When monoclinic Sn₂GeZnO₄ (Pm, no. 6) is calculated with r²SCAN+rVV10, the reciprocal of the direction-averaged inverse hole effective mass is 0.547 m₀. We ran PBE on manganese on the ruthenium site in rhombohedral Ru₂CoNiAl₄ (R3̄m, no. 166) (1/8 substitution) and found that its DOS within ~0.4 eV of EF is 0.338 states/eV per atom. We ran PBEsol on trigonal TiTaC (P3m1, no. 156) and found that its DOS within ~0.2 eV of EF is 0.972 states/eV per atom and its mean Fermi velocity ⟨vF⟩ is 2.671 10⁵ m/s. We ran PBEsol on rhombohedral ordered HgS₀.₅Te₀.₅ (R3m, no. 160) and found that its cell parameter a is 4.383 Å and its unit cell dimension c is 21.58 Å. When HfN (Fm-3m) is measured, a = 4.518 Å (fcc) and the density is 13.8 g/cm³ (cubic, 298 K). When rock-salt HfN (Fm3̄m, no. 225) is calculated with LDA, the cell parameter a is 4.464 Å, the density ρ is 14.37 g/cm3, the mean nearest-neighbour (NN) spacing is 2.232 Å and the mean bond length at the N site for 6-fold coordination is 2.232 Å. We ran PBE+D3(BJ) on an ultrathin sheet of monoclinic WSeS (C2/m, no. 12) (1L) and found that its cleavage energy is 0.56 J/m². We ran SevenNet-l3i5 (machine-learned potential) on SiTe2 (I-42d) and found that its max. Γ phonon freq. (computed cell) is 378.9 cm⁻¹. We ran PET-OMat-S (machine-learned potential) on the (001) surface of BaAg2SnSe4 (I222) (12.9 Å film) and found that its surface energy per unit area is 0.19 J/m². We ran PBEsol on cubic Cu₃O₄ (Fd3̄m, no. 227) (remark: doubtful: it includes the strain energy of another functional's geometry) and found that its enthalpy of formation is -0.48 eV/atom. When the neutral lithium vacancy in chalcopyrite LiInTe₂ (32-atom supercell, elemental reference states) is calculated with vdW-DF-C09 (remark: doubtful: it includes the strain energy of another functional's geometry), the energy of formation is 2.59 eV. We ran PBE on the orthorhombic ordered Sn₀.₅Ge₀.₅(100) surface (Fmmm, no. 69) (film 11.0 angstroms in thickness) and found that its mean nearest-neighbour (NN) spacing is 2.727 Å, its film thickness (nucleus to nucleus) is 8.398 Å and its shortest nearest-neighbor distance is 2.573 Å. We ran r²SCAN+D3(BJ) on HfMoS4 (Cm) and found that its volume is 19.7 A^3/atom.